r²SCAN+U+rVV10 run on InMn2TlBr8 [C2/m, monoclinic] finished: Neel temperature = 2.3 K, T_MFA = 5.2 K, Weiss constant θ = -11 K, magnon energy bandwidth = 0.76 meV, fastest spin-wave speed = 0.52 km s⁻¹
r2SCAN run on Ga3Cu11 [Amm2, orthorhombic] finished: V/N = 12 A^3/atom
r2SCAN run on IrTaB3 [Cmcm, orthorhombic], 193Ir nuclear gamma resonance (NGR) spectrum finished: Ir IS vs. Ir metal = -1.07 mm/s
r²SCAN+U shifted to the HSE06 gap run on V4O5F7 [P1, triclinic] finished: n(589 nm) at 43° from the a axis = 1.69, principal refractive index at 589 nm (axis inclined 27° to c) = 2.05, refractive index at 589 nm in a direction 47° from the b axis = 2.25
r2SCAN run on Hf4Co2Al5 [P2/m] finished: bare plasma frequency ωpl = 2.71 eV, square root of the mean-square Fermi velocity = 3.70 ×10⁵ m/s, ρ0 × λ = 26.4 ×10⁻¹⁶ Ω m², lowest Drude plasma frequency = 1.96 eV, maximum plasma frequency = 3.68 eV, ρ × λ (best axis) = 15.2 ×10⁻¹⁶ Ω m²
HSE06 run on Ru3W [Imm2, orthorhombic] finished: calculated band gap = 0.0 eV
r2SCAN run on IrSrF6 [P-1, triclinic] finished: net magnetic moment μ = 0.1 Bohr magnetons per atom
r2SCAN run on Ga5CuTi4 [P4/m, tetragonal] finished: interband ε2 averaged over 800–2500 nm = 36
r2SCAN run on Co2La3Ge7 [Cmmm, orthorhombic] finished: elastic constant C11 = 159 GPa, elastic constant C12 = 51.3 GPa, elastic constant C13 = 54.8 GPa, elastic constant C22 = 175 GPa, elastic constant C23 = 50.9 GPa, elastic constant C33 = 160 GPa
r2SCAN run on AlAuPd [P-1, triclinic] finished: L* = 80, color coordinate a* = 1, CIE b* = 6, CIE 1976 a,b chroma = 6
r2SCAN run on Na2CuMgF6 [P21/c] finished: n-type DOS effective mass = 4.3 m_e, effective density of states in the conduction band at 300 K = 2.3e+20 cm^-3, energy separation to the next conduction band of the same spin = 0.00 eV, exchange splitting between the conduction band minima of the two spin channels = 3.48 eV, hole eff. mass = 24 m_e, density of states effective mass of holes = 18 m_e
r2SCAN run on Cr2CaP2 [I4/mmm, tetragonal] finished: V/N = 17 A^3/atom